First-principles data

transition-state theory on ωB97M-V//r²SCAN+rVV10 run on a-Si3N4 with 4.3 NH2/nm² and 4.3 NH/nm², reaction CF3COOH → O2CCF3* + H* (opening one of the surface's Si-N bonds), 1.16 nm² slab cell, gas phase at 10 Pa (remark: r2SCAN+rVV10 missed its lab check on sticking probabilities; its edge-sharing tetrahedra may be unusually reactive; one patch of a glass that a learned potential made; the product can fall back, so it assumes a further step that takes 1 s; the slab has a lower form; with estimated vibrations) finished: log10 of the net rate per site in s⁻¹, ignoring competing reactions (150 °C) = 3.3, log10 of the net rate per site in s⁻¹, ignoring competing reactions (250 °C) = 0.1, log10 of the net rate per site in s⁻¹, ignoring competing reactions (350 °C) = -2.1, log10 of the net rate per site in s⁻¹, ignoring competing reactions (450 °C) = -3.7
transition-state theory on rev-vdW-DF2//r²SCAN+rVV10 run on Si(100)-(2×1):Cl with one Cl on each dimer atom, etch step (*Si)SiCl3 → *SiCl + SiCl2(g) (SiCl2 leaving; once the site has reacted with 2 Cl2), 1.18 nm² slab cell (remark: r2SCAN+rVV10 missed its lab check on barriers; includes the strain of a crowded layer) finished: log10 of the rate constant of crossing the barrier in s⁻¹ (25 °C) = 1.0, log10 of the rate constant of crossing the barrier in s⁻¹ (250 °C) = 6.2, log10 of the rate constant of crossing the barrier in s⁻¹ (600 °C) = 8.9